Simulation summary

Compound  Space group  Theory  Remark  Result
Cs3Cd2GeCl9  P-3m1  r2SCAN+rVV10  -  effective mass of electrons in the (001) plane 0.33 m0; electron m* (∥ c) 0.29 m0
ordered Hf<sub>0.5</sub>Ti<sub>0.5</sub>Mo<sub>7</sub>  Cmmm  r²SCAN  -  Hf 5d orbital occupancy per atom 3.1; hafnium 5d band centre (filled states only, Fermi level at zero) -2.20 eV; Ti 3d orbital occupancy per atom 2.8; titanium 3d band centre (filled states only, Fermi level at zero) -1.65 eV; Mo 4d orbital occupancy per atom 5.2; molybdenum 4d band centre (filled states only, Fermi level at zero) -2.63 eV
Ba<sub>3</sub>MgSn<sub>3</sub>  C2/m  r²SCAN  -  C<sub>44</sub> 28.7 GPa; C<sub>55</sub> 17.8 GPa; C<sub>66</sub> 19.7 GPa; C<sub>15</sub> -2.2 GPa; C<sub>25</sub> 0.8 GPa; C<sub>35</sub> -0.9 GPa
Pb<sub>3</sub>Ti<sub>2</sub>O<sub>7</sub>  I4/mmm  r²SCAN  -  average QTAIM charge of Pb 1.41 e; average QTAIM charge of Ti 2.33 e; average QTAIM charge of O -1.27 e
MnSbSe<sub>3</sub>  Pnma  r2SCAN+rVV10  -  size of the Sb NMR quadrupolar coupling C<sub>Q</sub> 194 MHz; highest zero-field quadrupole resonance frequency of the Sb nuclei 57.8 MHz
Cs2Li2PaTe4  C2/m  r2SCAN+rVV10  -  E above hull 0.0 meV per atom; cohesive energy (E<sub>coh</sub>) 3.70 eV/atom; mass density 5.28 g/cc; formation energy with SOC -1.283 eV/atom
Cs<sub>3</sub>K<sub>3</sub>MgF<sub>8</sub>  R-3m  r2SCAN with spin–orbit coupling  -  r²SCAN energy gap with spin-orbit interaction 5.43 eV
BiTeSe<sub>4</sub>  P2/m  r2SCAN+rVV10  -  real part of the dielectric constant at a wavelength of 633 nm 23; imaginary part of the dielectric function at 633 nm 14
Mg<sub>2</sub>CoCr<sub>3</sub>S<sub>8</sub>  R-3m  r²SCAN  -  nearest-neighbour Co–S distance 2.32 angstrom; nearest-neighbour Mg–S distance 2.39 angstrom; nearest-neighbour Cr–S distance 2.40 angstrom
orthorhombic SrNbO<sub>3</sub>  -  r²SCAN  -  Im ε<sub>inter</sub> at ħω = 3 eV 0.49; Im ε<sub>inter</sub> at ħω = 5 eV 1.4
Fe<sub>4</sub>Rh<sub>5</sub>Ir<sub>4</sub>  I4/m  r²SCAN  -  magnetic moment per atom 0.00 Bohr magnetons per atom
Fr<sub>2</sub>CuF<sub>6</sub>  I4/mmm  r²SCAN  -  width of the fully spin-polarized energy window below the VBM 0.65 eV; CBM offset between the two spin channels 0.53 eV
Rb<sub>3</sub>UO<sub>4</sub>  Cmmm  r2SCAN+U shifted to the HSE06 gap  -  a-axis refractive index at 589 nm 1.77; RI at 589 nm (along b) 1.90; refractive index n<sub>c</sub> at 589 nm 1.84
C<sub>16</sub>H<sub>11</sub>BrCl<sub>2</sub>O<sub>2</sub>  P-1  r2SCAN+rVV10  -  Br 4p orbital occupancy per atom 5.0; occupied Br 4p band center relative to the valence band maximum -2.55 eV; Cl 3p orbital occupancy per atom 5.1; occupied Cl 3p band center relative to the valence band maximum -3.54 eV
BaZnAs2  I4/mmm  r2SCAN+rVV10  -  Im ε<sub>inter</sub> at ħω = 0.5 eV 7.3; Im ε<sub>inter</sub> at ħω = 0.75 eV 10; Im ε<sub>inter</sub> at ħω = 1 eV 3.7; Im ε<sub>inter</sub> at ħω = 1.25 eV 2.5; Im ε<sub>inter</sub> at ħω = 1.5 eV 2.1; Im ε<sub>inter</sub> at ħω = 2 eV 2.3
ordered Sc<sub>3</sub>GeSe<sub>1.5</sub>S<sub>0.5</sub>  C2/m  HSE06  -  computed E<sub>g</sub> 0.00 eV
CoRh<sub>2</sub>IrO<sub>8</sub>  P2/m  r2SCAN+U  metallic, and in good metals electrons carry most of the heat  bulk-to-shear modulus ratio 2.29; longitudinal acoustic velocity 6.97 km s⁻¹; shear-wave speed c<sub>s</sub> 3.66 km s⁻¹; average sound speed v<sub>avg</sub> 4.09 km s⁻¹; T<sub>Debye</sub> 565 K; κ<sub>min</sub> 1.7 W m-1 K-1
C14H16B2FeO4  C2/m  r2SCAN+rVV10  -  density-of-states mass of conduction electrons 7.0 m0; CB effective density of states at room temperature 4.7e+20 cm^-3; CB1–CB2 separation 0.34 eV; hole density-of-states effective mass 24 m0; valence-band effective DOS at room temperature 2.9e+21 cm^-3; ΔE(VB1–VB2) 0.01 eV
K2ThI4Br2  #12  r2SCAN+rVV10  -  electron mass parallel to the b-axis 9.4 m0; electron mass 16° off the ab-plane normal 11 m0; electron effective mass along a direction 16° from [100] 22 m0
CsCO<sub>2</sub>F  P2<sub>1</sub>/m  r²SCAN  -  E above hull 2 meV per atom; cohesive energy (E<sub>coh</sub>) 4.93 eV/atom; mass density 2.99 g/cc
Sr<sub>2</sub>Np<sub>2</sub>N<sub>5</sub>  Ima2  r²SCAN  -  electron band mass 8.50 m0
Rb<sub>3</sub>SeF<sub>7</sub>  P4/mbm  r²SCAN  -  Rb 4p orbital occupancy per atom 6.0; occupied Rb 4p band center relative to the valence band maximum -8.34 eV; Se 4p orbital occupancy per atom 1.7; occupied Se 4p band center relative to the valence band maximum -6.32 eV; F 2p orbital occupancy per atom 5.6; occupied F 2p band center relative to the valence band maximum -2.95 eV
Ca<sub>3</sub>Pd<sub>2</sub>  R-3  r²SCAN  -  worst-axis resistivity scaling figure of merit ρ<sub>0</sub> × λ 36.9 ×10⁻¹⁶ Ω m²
HfCuZn2  Cmcm  r²SCAN  -  EFG V<sub>zz</sub> (Hf) -25.6 ×10²¹ V/m²; hafnium electric field gradient (EFG) asymmetry parameter 0.39; size of the Hf NMR quadrupolar coupling C<sub>Q</sub> 2089 MHz; highest zero-field quadrupole resonance frequency of the Hf nuclei 441 MHz; EFG V<sub>zz</sub> (Cu) 3.41 ×10²¹ V/m²; copper electric field gradient (EFG) asymmetry parameter 0.40